Tb(Na) in Na₂Li(NH₂)₃ (#84) (site 2a at 0 0 0) was studied in r2SCAN with HSE06 band edges (remark: further charges may be stable; 4f levels left out), where its transition level ε(+2/+1) measured from the VBM equals 3.88 eV, its transition level ε(+2/+1) measured down from the CBM equals 0.11 eV, its transition level ε(+1/0) measured from the VBM equals 3.96 eV and its transition level ε(+1/0) measured down from the CBM equals 0.03 eV.
F(O) in Cd₅OS₄ (#119) was studied in HSE, where its transition level ε(+1/0) measured from the VBM equals 1.72 eV and its transition level ε(+1/0) measured down from the CBM equals 0.02 eV.